Calculated properties

At the r²SCAN+rVV10 level, an inhibitor layer of pyridine (bound by pyridine → pyridine*) on bare Ru(0001) (1.57 nm² cell, 0.6 molecules per nm²) shows a mean length of the C-Ru bonds to the surface of 2.32 Å, a mean length of the N-Ru bonds to the surface of 2.08 Å, a mean Bader charge of a molecule's largest adsorbed fragment of -0.52 e and a change in the cell's dipole moment from the uninhibited surface (positive if its positive end points outward) of 0.48 e Å.